First-principles data

B2GP-PLYP-D3(BJ)//ωB97X-D3(BJ) run on gas-phase DEA channel Cr(OH)2 + e⁻ → Cr(OH) + OH⁻ (remark: not checked against measurements) finished: 0 K thermochemical limit for the reaction = 2.45 eV
CCSD(T)//ωB97X-D3(BJ) run on the gas-phase dissociative ionization e⁻ + CoF(CO)2 → Co(CO)2 + F⁺ + 2 e⁻ (remark: not checked against measurements) finished: 0 K thermochemical limit for the reaction = 21.82 eV
ωB97M-V//ωB97X-D3(BJ) run on gas-phase dissociative electron attachment e⁻ + IrCp(PH3) → Ir(PH3) + Cp⁻ (remark: not checked against measurements) finished: 0 K thermochemical limit for the reaction = 1.46 eV
ωB97M-V//ωB97X-D3(BJ) run on gas-phase ion-pair formation e⁻ + GaF3(PMe3) → GaF2(PMe3)⁺ + F⁻ + e⁻ (remark: not checked against measurements) finished: 0 K thermochemical limit for the reaction = 8.44 eV
PBE0-D3(BJ)//ωB97X-D3(BJ) run on gas-phase DEA channel SiH(SiH3)2 + e⁻ → SiH3SiH + SiH3⁻ (remark: not checked against measurements) finished: 0 K thermochemical limit for the reaction = 1.42 eV
ωB97M-V//ωB97X-D3(BJ) run on gas-phase dissociative ionization e⁻ + MoO2MeCl → Mo(O)MeCl⁺ + O + 2 e⁻ (remark: not checked against measurements) finished: 0 K thermochemical limit for the reaction = 14.63 eV
B2GP-PLYP-D3(BJ)//ωB97X-D3(BJ) run on the gas-phase ion-pair formation e⁻ + Zr(OiPr)2 → Zr(OiPr)⁺ + OiPr⁻ + e⁻ (remark: not checked against measurements; a ground state's spin is unsure) finished: 0 K thermochemical limit for the reaction = 9.05 eV
PBE0-D3(BJ)//ωB97X-D3(BJ) run on the gas-phase dissociative ionization e⁻ + Ga(allyl)Me → Ga(allyl) + CH3⁺ + 2 e⁻ (remark: not checked against measurements) finished: 0 K thermochemical limit for the reaction = 11.18 eV
ωB97M-V//ωB97X-D3(BJ) run on gas-phase ion-pair formation e⁻ + IrCp(CNMe) → IrCp⁺ + CNMe⁻ (as loosely held pieces) + e⁻, CNMe: methyl isocyanide (remark: not checked against measurements; a ground state's spin is unsure) finished: 0 K thermochemical limit for the reaction = 9.41 eV
CCSD(T)//ωB97X-D3(BJ) run on gas-phase electron-impact dissociative ionization e + CH2FCl → CHFCl⁺ + H + 2e finished: 0 K thermochemical limit for the reaction = 12.62 eV
B2GP-PLYP-D3(BJ)//ωB97X-D3(BJ) run on gas-phase DEA channel ZnCl(OH) + e⁻ → ZnCl + OH⁻ (remark: not checked against measurements) finished: 0 K thermochemical limit for the reaction = 2.37 eV
PBE0-D3(BJ)//ωB97X-D3(BJ) run on gas-phase dissociative ionization e⁻ + SiMe2(OSiH3) → SiMe(OSiH3) + CH3⁺ + 2 e⁻ (remark: not checked against measurements) finished: 0 K thermochemical limit for the reaction = 12.45 eV